First-principles data

Compound	Method	Remark	Thermal conductivity at 300 K from Allen-Feldman theory [W/(m K)]	Thermal diffusivity D at T = 300 K [mm²/s]
non-crystalline Sb36Te34Se30	r2SCAN+rVV10	a learned potential made the glass; this method failed its lab check; its conductivities tend to be low	0.167	0.137
non-crystalline Ge48Se40Te12	r2SCAN+rVV10	a learned potential made the glass; this method failed its lab check; its conductivities tend to be low	0.188	0.132
non-crystalline Sb43Ge26Te31	r2SCAN+rVV10	a learned potential made the glass; this method failed its lab check; its conductivities tend to be low	0.165	0.130
non-crystalline Ge50Te50	r2SCAN+rVV10	a learned potential made the glass; this method failed its lab check; its conductivities tend to be low	0.174	0.131
non-crystalline 45.9SiO2-36.5ZrO2-17.6Ta2O5 (mol%)	r2SCAN+rVV10	a learned potential made the glass; this method failed its lab check; its conductivities tend to be low	0.697	0.342
non-crystalline 67Al2O3-33Sc2O3 (mol%)	r2SCAN+rVV10	a learned potential made the glass; this method failed its lab check; its conductivities tend to be low	1.40	0.555
amorphous Nb62Bi38 oxide	r2SCAN+rVV10	a learned potential made the glass; this method failed its lab check; its conductivities tend to be low	0.662	0.310
non-crystalline 37.3In2O3-41.8SnO2-11.9Al2O3-9ZnO (mol%)	r2SCAN+rVV10	a learned potential made the glass; this method failed its lab check; its conductivities tend to be low	0.776	0.315